First-principles data

Q: What does G0W0@ωB97X-D3(BJ)//ωB97X-D3(BJ) give for gaseous Sb(SiMe3)2 (name: bis(trimethylsilyl)antimony) (remark: not checked against measurements)?
A: The negative of the energy of occupied level 1 relative to vacuum, counted from the highest, degenerate levels grouped is 7.7 eV, the negative of the energy of occupied level 2 relative to vacuum, counted from the highest, degenerate levels grouped is 8.1 eV, the negative of the energy of occupied level 3 relative to vacuum, counted from the highest, degenerate levels grouped is 8.4 eV, the negative of the energy of occupied level 4 relative to vacuum, counted from the highest, degenerate levels grouped is 8.8 eV, the negative of the energy of occupied level 5 relative to vacuum, counted from the highest, degenerate levels grouped is 9.0 eV and the negative of the energy of occupied level 6 relative to vacuum, counted from the highest, degenerate levels grouped is 10.9 eV.

Q: What does DFT-r2SCAN give for an extra O atom in amorphous Ru46W28N26 (mean over cells) (remark: not checked against measurements; a site's energy may be too low, if the glass itself settled; a most stable site has a host atom moved to another place, and a lower one may have been missed; the glass itself settled at a site, which makes this unsure; a learned potential made the glass)?
A: The zero-point correction to the solution energy at the most stable site (from triplet O2 gas) is 0.04 eV.